DFT results

compound & case & theory & remark & result \\
\hline
clean GaAs(001)-c(4×4)β, strained by +3.0% in its plane & neutral Sb atom on As's site, 1.35 nm² surface cell & HSE06-D3(BJ)//r2SCAN+rVV10 & r2SCAN+rVV10 missed its lab check & 8th-to-top-layer segregation energy (negative if favourable) -0.67 eV; segregation energy from the eighth atomic layer to the second atomic layer (a fourfold site next to two anions) (negative if favourable) -0.30 eV; segregation energy from the eighth atomic layer to the second atomic layer (a threefold site next to one anion) (negative if favourable) -0.39 eV; segregation energy E(L4) − E(L8) -0.19 eV; ΔE_seg from layer 8 to layer 6 (negative values favour segregation) 0.04 eV \\
H-covered Si(111) & neutral Te atom on Si's site, 1.15 nm² cell & rev-vdW-DF2//r2SCAN+rVV10 & r2SCAN+rVV10 missed its lab check & 8th-to-top-layer segregation energy (negative if favourable) 0.94 eV; segregation energy E(L4) − E(L8) 0.02 eV; surface segregation energy from layer 8 with the site's H removed to ½ H₂ in the gas phase (negative if favorable) -1.46 eV \\
clean GaAs(001)-c(4×4)β & neutral S atom on As's site, 1.28 nm² cell & HSE06-D3(BJ)//r2SCAN+rVV10 & r2SCAN+rVV10 missed its lab check; may include the trapping of the dopant's carrier & 8th-to-top-layer segregation energy (negative if favourable) 0.04 eV; segregation energy E(L4) − E(L8) -0.62 eV; ΔE_seg from layer 8 to layer 6 (negative values favour segregation) -0.15 eV \\